r²SCAN molecular dynamics gives a knocked-on aluminum atom in Al2O3 (corundum structure, bonded to 6 O, 190-atom cell at 0 K, kicked about 3° off [10-10], 37° from pointing at a bonded neighbour, on a line that passes 0.6 Å from the Al atom 2.7 Å ahead, one trajectory after a recoil of 88.7 eV) a potential energy relative to the perfect crystal at 36.94 fs of 47.03 eV, a potential energy relative to the perfect crystal at 55.06 fs of 58.09 eV, a potential energy relative to the perfect crystal at 80.71 fs of 44.65 eV, a potential energy relative to the perfect crystal at 120.88 fs of 38.99 eV, a potential energy relative to the perfect crystal at 183.01 fs of 34.50 eV and a potential energy relative to the perfect crystal at 272.68 fs of 26.66 eV. PBEsol on r²SCAN geometries predicts that a knocked-on silicon atom in Si3N4 (β-Si3N4 structure, bonded to 4 N, 182-atom cell at 0 K, kicked along [0.23 0.03 -0.26 1], 60° from pointing at a bonded neighbour, on a line that passes 1.2 Å from the N atom 3.4 Å ahead, one trajectory after a recoil of 35.7 eV) (remark: not checked against measurements) has a trajectory maximum of E_pot − E_pot(perfect crystal) of 26.92 eV. r²SCAN molecular dynamics predicts that a knocked-on carbon atom in cubic SiC (F-43m) (bonded to 4 Si, 184-atom cell at 0 K, kicked about 3° off [110], 33° from pointing at a bonded neighbour, on a line that passes 0.2 Å from the C atom 3.1 Å ahead, one trajectory after a recoil of 24.8 eV) has a potential energy relative to the perfect crystal at 2.25 fs of 2.80 eV, a potential energy relative to the perfect crystal at 3.39 fs of 6.33 eV, a potential energy relative to the perfect crystal at 5.19 fs of 10.93 eV, a potential energy relative to the perfect crystal at 7.29 fs of 9.40 eV, a potential energy relative to the perfect crystal at 11.31 fs of 10.83 eV and a potential energy relative to the perfect crystal at 16.66 fs of 15.60 eV. RPBE on r²SCAN geometries gives a knocked-on silicon atom in cubic Si (Fd-3m) (bonded to 4 Si, 144-atom cell at 0 K, kicked along [0.83 -0.98 -1], 5° from pointing at a bonded neighbour, on a line that passes 0.2 Å from the Si atom 2.4 Å ahead, one trajectory after a recoil of 14.3 eV) (remark: not checked against measurements) a trajectory maximum of E_pot − E_pot(perfect crystal) of 10.26 eV. r²SCAN molecular dynamics predicts that a knocked-on hafnium atom in HfO2 (monoclinic baddeleyite structure, axes a < b < c, β = 99°, bonded to 7 O, 192-atom cell at 0 K, kicked about 3° off [100], 33° from pointing at a bonded neighbour, on a line that passes 1.1 Å from the O atom 1.7 Å ahead, one trajectory after a recoil of 14.3 eV) (remark: may be off, as a trajectory didn't conserve energy well) has a potential energy relative to the perfect crystal at 8.04 fs of 1.21 eV, a potential energy relative to the perfect crystal at 14.18 fs of 2.88 eV, a potential energy relative to the perfect crystal at 21.07 fs of 4.92 eV, a potential energy relative to the perfect crystal at 28.29 fs of 6.64 eV, a potential energy relative to the perfect crystal at 43.29 fs of 7.52 eV and a potential energy relative to the perfect crystal at 62.04 fs of 8.79 eV.